DFT results

elementary step CH2C* + * → CH2* + C* on Mo(110) / optB88-vdW//rev-vdW-DF2 (remark: not checked against measurements) / reaction energy (each species adsorbed separately) -0.11 eV
BBB* dissociation to B2* + B* at the (0001) surface of ruthenium / rev-vdW-DF2 (remark: not checked against measurements) / reaction energy (each species adsorbed separately) 0.38 eV